clean Mo(110), C atom (in C4H11NSi; bonded to 2 H, N and C, and to Mo of the surface) of reacted SiH3(NEt2) (split into C4H11NSi (on Mo) and 2 × H (on Mo)), coverage 0.89 per nm² / r2SCAN+rVV10 (remark: other products may be lower) / shortest bond length C-H: 1.10 Å / longest bond length C-H: 1.12 Å / bond length C-N: 1.47 Å / bond length C-C: 1.54 Å / bond length C-Mo (to the surface): 2.58 Å / height above the adsorbate-free surface's top heavy atom: 2.5 Å
clean, distorted cubic TaN(100) surface, C atom (bonded to 3 H and N; one of 10 alike) of intact adsorbed Ta(NMe2)5, coverage 0.65 per nm² / r2SCAN+rVV10 (remark: the thin slab distorts; the surface is metastable, as it has a lower form; partly dissociated, with a bond stretched by over 18%) / shortest bond length C-H: 1.09 Å / longest bond length C-H: 1.10 Å / bond length C-N: 1.47 Å / height above the adsorbate-free surface's top heavy atom: 2.1 Å
clean β-Si3N4(10-10) slab, C atom (in C2H6N; bonded to 3 H and N; one of 2 alike) of reacted Hf(NMe2)4 (split into C6H17HfN3 (on N and Si), H (on N) and C2H6N (on Si)), coverage 0.76 per nm² / r2SCAN+rVV10 (remark: other products may be lower) / shortest bond length C-H: 1.09 Å / longest bond length C-H: 1.10 Å / bond length C-N: 1.46 Å / height above the adsorbate-free surface's top heavy atom: 2.7 Å
hydroxyl-covered monoclinic ZrO2(001) with a bridging OH density of 7.5 × 10¹⁴ cm⁻², C atom (in C7H11HfN; bonded to 3 H and N; one of 2 alike) of the adsorbed product of the step O-H* + O-Hf(C5H5)(NMe2)2* → (O)2Hf(C5H5)(NMe2)* + HNMe2 (earlier: HfCp(NMe2)3 binds at O-H and loses NMe2 as HNMe2), coverage 0.93 per nm² / r2SCAN+rVV10 (remark: the product may have lower forms) / shortest bond length C-H: 1.09 Å / longest bond length C-H: 1.10 Å / bond length C-N: 1.47 Å / height above the adsorbate-free surface's top heavy atom: 2.2 Å